Formula & Case & Method & Remark & Result \\
\hline
Cmce P(010) on C2/m HgCdO2(11-1) & - & r2SCAN+rVV10 & - & ideal work of separation 0.64 J/m2; closest atomic contact across the interface 1.51 Å; dipole-induced potential shift at the interface -0.47 eV \\
Mo$_2$N(001) grown on PbS(100) & - & r2SCAN+rVV10 & this method failed a lab check: work of separation & ideal work of separation 1.61 J/m2 \\
cubic ZrO$_2$(111)/GeSb$_2$Te$_4$(0001) heterointerface & - & r2SCAN+rVV10 with HSE06 band edges & - & band offset VBM(ZrO$_2$) − VBM(GeSb$_2$Te$_4$) -2.92 eV \\
Ti$_5$Si$_3$(10$\bar{1}$1)/Si(001) interface with C substituted for Si & 1.69×10¹⁴ cm⁻² & r2SCAN & another sort of site lies lower; a lone dopant may differ; an idealized interface; this method failed its lab check & n-type SBH modulation by the interfacial dopant, relative to the undoped contact 0.00 eV \\
C2/m Ga4GeO8(20-1) on Fdd2 Sr3As4(010) & - & r2SCAN+rVV10 with HSE06 band edges & - & band offset VBM(Ga$_4$GeO$_8$) − VBM(Sr$_3$As$_4$) -3.93 eV; band offset CBM(Ga$_4$GeO$_8$) − CBM(Sr$_3$As$_4$) -0.81 eV \\
PdCu$_3$(111) grown on LiRhO$_2$(0001) & - & r2SCAN+rVV10 & this method failed a lab check: work of separation & ideal work of separation 0.77 J/m2 \\
CdTe/InSb heterojunction (substrate: InSb(110)) & - & HSE06 + spin-orbit coupling & this method failed a lab check: barrier for electrons & band offset CBM(InSb) − CBM(CdTe) -0.481 eV \\
monoclinic HfZrO$_4$(001) [ferroelectric hafnia (100)] with a Nb$_2$Se$_3$(10$\bar{1}$) overlayer & - & r2SCAN+rVV10 with HSE06 band edges & this method failed a lab check: a barrier's change between two metals on one substrate & n-type SBH 2.13 eV; p-type SBH 3.59 eV \\
MgSiN$_2$(010)–CuZn(110) interface & - & r2SCAN+rVV10 & - & separation between the metal and substrate slabs 1.88 Å \\
Ta-terminated tungsten carbide-type TaN(0001)–CoAl(110) interface & - & r2SCAN+rVV10 & - & ideal work of separation 5.13 J/m2; work of adhesion (capped at twice the metal surface energy) 5.13 J/m2; contact angle (CA) 23 deg; separation between the metal and substrate slabs 2.26 Å \\
Ge(110) covered by NbSn$_2$ & - & r2SCAN & - & interfacial energy per unit area (γ$_{int}$) 0.89 J/m2 \\
β-(In$_x$Ga$_{1-x}$)$_2$O$_3$ (x = 0.125)/β-Ga$_2$O$_3$ heterojunction (substrate: β-Al$_{0.75}$In$_{0.25}$GaO$_3$(010)) & - & a dielectric-dependent hybrid + spin-orbit coupling & this method failed a lab check: barrier for holes & band offset VBM(β-In$_{0.25}$Ga$_{1.75}$O$_3$) − VBM(β-Ga$_2$O$_3$) -0.021 eV \\